Calculations on a neutral Mo vacancy in Mo3Si (space group Pm-3n) (removed Mo referred to the pure element) with r2SCAN+rVV10 on rescaled r2SCAN geometries (remark: not checked against measurements) yield a formation energy of 2.35 eV.